Computed values

Formula; Case; Theory; Shortest silicon-copper distance [Å]; Bader charge on the silicon solute [e]; Normal expansion relative to the clean grain boundary [Å]
silicon at a Σ7 (321)[-111] symmetrical tilt grain boundary in face-centered cubic copper; solute in place of Cu, solute density per area 4.18 nm⁻²; r2SCAN; 2.29; 0.19; -0.02